Si-doped Σ3 (112)[1-10] symmetric tilt grain boundary of fcc Rh (energetically preferred interstitial position, 0.71 nm² of boundary area per solute atom) was studied in DFT-r2SCAN (remark: this method missed its lab check), where its impurity segregation energy with respect to the substitutional position in bulk Rh (negative = attractive) equals -0.04 eV.